Computed values

When Ti₅Os₄Be in No. 123 is calculated with r²SCAN, the nearest neighbours (Ti–Be) is 2.59 Å and the nearest neighbours (Ti–Os) is 2.64 Å.
When Hf₅ZrRu₆ in No. 65 is calculated with r²SCAN, the interband ε2 (0.5 eV) is 22, the interband ε2 (0.75 eV) is 36, the interband ε2 (1 eV) is 26, the interband ε2 (1.25 eV) is 23, the interband ε2 (1.5 eV) is 21 and the interband ε2 (2 eV) is 23.
When CaRuGe in No. 129 is calculated with r²SCAN, the unscreened plasma energy of free electrons is 2.21 eV, the least unscreened plasma energy over polarisations is 1.08 eV, the lowest plasmon is 5.97 eV, the sunlight absorbed by an opaque piece is 52 %, the daylight through a 10 nm film is 33 % and the width of hyperbolic range is 0.06 eV.
We ran r2SCAN+U on K₂Mn₂CrO₆ in No. 5 and found that its field gradient Vzz (Cr) is 2.32 ×10²¹ V/m², its field gradient's asymmetry (Cr) is 0.58, its quadrupole coupling size (Cr) is 8.40 MHz and its highest NQR line (Cr) is 4.43 MHz.
We ran r²SCAN on MgCu4P2 in R-3m and found that its formation energy is -0.21 eV/atom.
When CuAg4Ga2 in Cmmm is calculated with r²SCAN, the elastic constant (C11) is 143 GPa, the elastic constant (C12) is 90.0 GPa, the elastic constant (C13) is 52.9 GPa, the elastic constant (C22) is 125 GPa, the elastic constant (C23) is 89.5 GPa and the elastic constant (C33) is 133 GPa.
We ran r²SCAN on Hf₆IrAl₂ in No. 189 and found that its volume is 20.1 Å³/atom.
When MoCr₅Rh₆ in No. 10 is calculated with r²SCAN, the mean Bader basin volume (Mo) is 13.5 Å³, the mean Bader basin volume (Cr) is 10.4 Å³ and the mean Bader basin volume (Rh) is 16.6 Å³.
We ran r²SCAN on CuCoGeS4 in Imma and found that its shear modulus is 62.3 GPa, its Young's modulus is 156 GPa, its Poisson ratio is 0.26, its density is 4.70 g/cm³, its hydrostatic bulk modulus is 107 GPa and its universal anisotropy index is 0.31.
We ran r²SCAN on GeSi in No. 12 and found that its electron effective mass is 0.27 m_e.
When MgNbRuAl in F-43m is calculated with HSE06, the theoretical least direct gap is 1.65 eV and the theoretical band gap with spin-orbit coupling is 0.81 eV.
We ran r2SCAN with spin–orbit coupling on Ge(N₂H₆)F₆·H₂O in No. 62 and found that its valence spin splitting is 0.00 meV, its valence spin splitting coefficient α is 0.00 eV Å, its conduction spin splitting is 0.00 meV and its conduction spin splitting coefficient α is 0.00 eV Å.
When SrCa₂SnTe₄ in No. 10 is calculated with r2SCAN+rVV10, the band centre from the valence band top (filled shells, Te 5p) is -1.78 eV.
We ran r²SCAN on lanthanum indate in No. 185 and found that its elastic constant (C11) is 198 GPa, its elastic constant (C12) is 99.4 GPa, its elastic constant (C13) is 114 GPa, its elastic constant (C33) is 212 GPa and its elastic constant (C44) is 62.9 GPa.
We ran r2SCAN+rVV10 on 121Sb Mössbauer spectroscopy of IrPdSb₆ in No. 12 and found that its mean isomer shift against InSb is -0.86 mm/s.
When Ti2Pd2AlSb in I-42d is calculated with r2SCAN shifted to the HSE06 gap, the refractive index at 589 nm (across c) is 4.49 and the refractive index at 589 nm (along c) is 4.46.